Simulation summary

r2SCAN+SOC run on tetragonal TaVSi(100) surface (P4/nmm, No. 129), 12.3 Å film finished: work function Φ = 4.39 eV
DFT (r2SCAN) run on orthorhombic ZrTiSi4(100) surface (Pmma, No. 51), 10.8 Å film finished: work function Φ = 4.40 eV
DFT (r2SCAN) run on monoclinic CoNi4Cu5(110) surface (C2/m, No. 12), 10.1 Å film finished: work function Φ = 4.60 eV
HSEsol run on orthorhombic Ca6IrAg5(100) surface (Cmmm, No. 65), 7.6 Å film (remark: doubtful) finished: work function Φ = 2.98 eV
WC run on Cu2ZnO3 (Pmmn), (100) surface, 5.9 Å film finished: work function Φ = 4.74 eV
DFT-PBEsol run on tetragonal HfTiAg2(110) surface (P4mm, No. 99), 4.7 Å film finished: work function Φ = 4.17 eV
hybrid DFT (HSE06) run on Mg4ZnGa, (110)-oriented film, about 12 Å thick, with In for the outermost Ga finished: work function Φ = 3.87 eV
optB88-vdW run on MgHfBi (P4/nmm), (100) surface, 8.7 Å film finished: work function Φ = 4.10 eV
DFT (r2SCAN) run on tetragonal Zr2PdGa(110) surface (P4/mmm, No. 123), 6.4 Å film finished: work function Φ = 3.96 eV
optB88-vdW run on tetragonal Co3Pt4Cu(110) surface (P4/mmm, No. 123), 7.6 Å film finished: work function Φ = 5.17 eV
DFT (r2SCAN) run on cubic TiIrCuAl(110) surface (F-43m, No. 216), 10.7 Å film finished: work function Φ = 4.39 eV
r2SCAN+SOC run on tetragonal Y4RuCu3(110) surface (P4/mmm, No. 123), 9.6 Å film finished: work function Φ = 3.38 eV
hybrid DFT (HSE06) run on tetragonal V5Cr4(110) surface (I4/mmm, No. 139), 18.4 Å film finished: work function Φ = 5.00 eV
DFT (r2SCAN) run on PuRu2Si2 (I4/mmm), (100) surface, 8.2 Å film finished: work function Φ = 4.30 eV
EV93 run on tetragonal Ti5Ru4Pd(110) surface (P4/mmm, No. 123), 8.7 Å film finished: work function Φ = 3.86 eV
r2SCAN+SOC run on monoclinic MoPAs(110) surface (C2/m, No. 12), 11.8 Å film finished: work function Φ = 4.80 eV